Crystal, Symmetry, Case, Theory, Ionization energy [eV]
orthorhombic barium strontium zinc oxide (BaSr2ZnO4), Cmcm, "(100) face, BaSr2ZnO4-terminated, with BaSr2ZnO4 beneath, from the bulk band edges", HSE06, 4.6
rhombohedral Cd4SeS3, R3m, "(10-116) face, Cd4SeS3-terminated, with Cd4SeS3 beneath, from the bulk band edges", HSE06, 6.3
ZrSnF6, P2/c, "(010) surface, ending in Sn over 2 F, from the bulk band edges", HSE06, 6.7
Li2O2, C2/m, "(20-1) surface, ending in Li over O, from the bulk band edges", HSE06, 5.1
hexagonal magnesium molybdenum nitride (MgMoN2), P63/mmc, "(10-11) face, Mo-terminated, with N beneath, from the bulk band edges", r2SCAN, 3.7
Au3F8, P21/c, "(10-1) surface, ending in F over AuF2, from the bulk band edges", r²SCAN+rVV10, 7.6
monoclinic LaPO4, -, "(001) face, terminated by half a layer of O, with La beneath, from the bulk band edges", HSE06, 8.5
double perovskite Ba2MnWO6, Fm-3m, "(100) face, terminated by half a layer of Ba, with O beneath, from the bulk band edges", r²SCAN+U, 3.0
trigonal strontium manganese tin oxide (Sr3MnSn2O9), P-3m1, "(01-11) face, MnSn2O6-terminated, with Sr3O3 beneath, from the bulk band edges", HSE06, 6.5
monoclinic cesium sodium manganese fluoride (Cs2NaMnF6), C2/m, "(100) face, Cs-terminated, with F and Cs beneath, from the bulk band edges", HSE06, 5.8
Sc2Se3, C2/m, "(10-1) surface, ending in Sc2Se3 over Sc2Se3, from the bulk band edges", HSE06, 5.7
trigonal CsK2Sc(PO4)2, P-3m1, "(10-10) face, terminated by K (out of KPO), with O, PO (out of KPO) and 2 O beneath, from the bulk band edges", r2SCAN, 5.0